First-principles data

At the RPBE level, a cluster of 6 Ag atoms on TiN(111) where the next N layer is replaced in full by F (lowest total energy among the structures sampled, no cluster-surface reaction) (remark: the same calculation in r2SCAN+rVV10 missed its lab check; a larger cell may hold a lower, longer shape; an idealized termination) shows a binding energy per atom relative to isolated adatoms (positive = bound) of 1.21 eV, an E$_{form}$ per atom (vs. bulk metal) of 0.79 eV, an E$_{b}$/n relative to isolated gas-phase atoms (positive = bound) of 1.23 eV, a binding energy relative to separate adsorbed clusters of 4 and 2 atoms (positive if bound) of 1.82 eV and a binding energy relative to separate adsorbed clusters of 3 and 3 atoms (positive if bound) of 2.53 eV. At the HSE06+D3(BJ)//r2SCAN+rVV10 level, Sb_6/CH$_{3}$–Si(111) (one CH$_{3}$ on each top-layer Si atom) (lowest total energy among the structures sampled, no cluster-surface reaction) (remark: the same calculation in r2SCAN+rVV10 missed its lab check) shows a binding energy per atom relative to isolated adatoms (positive = bound) of 2.20 eV, an E$_{b}$/n relative to isolated gas-phase atoms (positive = bound) of 2.41 eV and a binding energy relative to separate adsorbed clusters of 4 and 2 atoms (positive if bound) of 1.61 eV.